Computed values

As measured, AgCl (Fm-3m) at ambient pressure has an electron mass of 0.431 m_e (polaron mass, cyclotron resonance). According to PBEsol, rock-salt AgCl [Fm-3m] (at 2 GPa) has a mean electron mass of 0.25 m_e.